- alpha-quartz SiO2 (P3221), Tc on Si's site, charge -1, spin 2, about C2 symmetry: PBEsol on HSE06 geometries total spin population on the O atoms 0.81 electrons, total spin population on the Si atoms 0.07 electrons, total spin population on the Tc atoms 3.11 electrons
- anatase TiO2 (I41/amd), Zn on Ti's site, charge -1, spin 1/2, about C2v symmetry: r2SCAN on HSE06 geometries (remark: this charge is never the stable one) total spin population on the O atoms 1.06 electrons, total spin population on the Ti atoms -0.06 electrons, total spin population on the Zn atoms 0.00 electrons
- cubic yttrium(III) oxide (Ia-3, #206), Si–vacancy defect pair (Si_Y–V_O), net charge +2, electron spin 1/2, host Y site with 6 bonds to O averaging 2.28 Å, symmetry close to C1: hybrid DFT (HSE06) total spin population on the O atoms 0.31 electrons, total spin population on the Si atoms 0.01 electrons, total spin population on the Y atoms 0.68 electrons